Calculated properties

Calculations on Nb substituting for V in ZrV4Mo [F-43m] (1 in 16) with DFT-r2SCAN yield a lattice constant a of 7.187 Å, a mean distance from the doped site to its 6 nearest neighbours of 2.603 Å and a change in volume per atom of 1.467 %.

Calculations on Au at the Pt position (AuPt) in cubic IrPtCuAl [F-43m] (1 in 8) with DFT-r2SCAN yield a lattice constant a of 5.996 Å, a mean distance from the doped site to its 8 nearest neighbours of 2.622 Å and a change in volume per atom of 0.517 %.

With DFT-r2SCAN, we obtain for orthorhombic MgCdZn3Te5 [Imm2] a lattice constant a of 4.419 Å, a lattice constant b of 4.424 Å and a lattice constant c of 31.56 Å.

With DFT-r2SCAN, we obtain for K at the Ba position (KBa) in monoclinic BaW2O6 [C2/m] (1 in 4) a lattice constant a of 5.097 Å, a lattice constant b of 8.928 Å, a lattice constant c of 5.987 Å, a mean distance from the doped site to its 6 nearest neighbours of 2.674 Å and a change in volume per atom of -0.340 %.

With r2SCAN+D3(BJ), we obtain for Zn at the Ni position (ZnNi) in O1-NiO2 (11.1% Zn) a lattice constant a of 2.797 Å, a lattice constant c of 4.359 Å, a mean distance from the doped site to its 6 nearest neighbours of 1.960 Å and a change in volume per atom of 0.918 %.

Calculations on triclinic RbICl [P-1] with DFT-PBEsol yield a lattice constant a of 4.578 Å, a lattice constant b of 4.601 Å and a lattice constant c of 11.60 Å.

With DFT-HSE06, we obtain for Au at the Mn position (AuMn) in orthorhombic HMnNiO3 [Cmc21] (1 in 4) a lattice constant a of 2.886 Å, a lattice constant b of 14.70 Å, a lattice constant c of 5.340 Å, a mean distance from the doped site to its 5 nearest neighbours of 2.146 Å and a change in volume per atom of 2.822 %.

Calculations on cubic MgYAuCu [F-43m] with DFT-r2SCAN yield a lattice constant a of 6.769 Å.

With DFT-r2SCAN, we obtain for tetragonal TaRhCoZn [I-4m2] a lattice constant a of 4.018 Å, a lattice constant c of 6.730 Å, a density of 12.48 g/cm³, a mean distance to the nearest neighbour of 2.620 Å and a shortest distance between two atoms of 2.620 Å.

Calculations on trigonal Ba3SrFe2O9 [P-3m1] with DFT-r2SCAN (remark: not the ground state) yield a lattice constant a of 5.721 Å and a lattice constant c of 7.345 Å.

With DFT-r2SCAN, we obtain for Pd at the As position (PdAs) in famatinite-type Cu3AsSe4 (1 in 4) a lattice constant a of 5.554 Å, a lattice constant c of 11.01 Å, a mean distance from the doped site to its 4 nearest neighbours of 2.434 Å and a change in volume per atom of -0.832 %.

Calculations on W at the Mo position (W_Mo) in tetragonal TiVMo2O10 [P4] (1 in 4) with DFT-r2SCAN yield a lattice constant a of 6.726 Å, a lattice constant c of 4.075 Å, a mean distance from the doped site to its 4 nearest neighbours of 1.783 Å and a change in volume per atom of 0.523 %.

With r2SCAN+rVV10, we obtain for Te at the S position (TeS) in monoclinic SnS [P21/m] (1 in 16) a lattice constant a of 4.324 Å, a lattice constant b of 4.034 Å, a lattice constant c of 6.009 Å, a mean distance from the doped site to its 3 nearest neighbours of 2.980 Å and a change in volume per atom of 2.634 %.

Calculations on C at the N position (CN) in tetragonal FePdNi2N [P4/mmm] (1 in 6) with DFT-PBEsol yield a lattice constant a of 3.756 Å, a lattice constant c of 3.792 Å, a mean distance from the doped site to its 6 nearest neighbours of 1.881 Å and a change in volume per atom of 0.205 %.

With DFT-r2SCAN, we obtain for Sb at the Si position (SbSi) (site 3 of 3) in monoclinic Ge3Si3C4 [C2] (1 in 15) a lattice constant a of 4.606 Å, a lattice constant b of 24.30 Å, a lattice constant c of 3.228 Å, a mean distance from the doped site to its 2 nearest neighbours of 2.167 Å and a change in volume per atom of 1.252 %.

Calculations on orthorhombic SrPtCuGa2 [Cmme] with DFT-r2SCAN yield a lattice constant a of 6.245 Å, a lattice constant b of 6.256 Å and a lattice constant c of 9.901 Å.